[HSE] Ag2CdSiTeS3 (Cm): calculated minimum vertical gap between the valence and conduction bands = 1.71 eV
[r²SCAN] orthorhombic ScCoSi (Pnma, no. 62): maximum on-site magnetic moment = 0.62 μB, saturation magnetization = 0.00 T, absolute value of the spin polarization at E_F = 0.00 %, FM stabilisation energy against the most favourable competing order = -8 meV per magnetic atom
[r2SCAN+rVV10] orthorhombic BaPdS₂ (Cmcm, no. 63), neutral palladium monovacancy (VPd): net magnetic moment of the vacancy supercell relative to the pristine supercell = 0.00 μB
[r²SCAN] Fe5Al (C2/m), interstitial O: binding energy of a single interstitial O atom = 1.76 eV, effective volume of one added oxygen atom = 8.8 Å³, O-induced change in net cell magnetic moment (one atom added) = 1.06 μB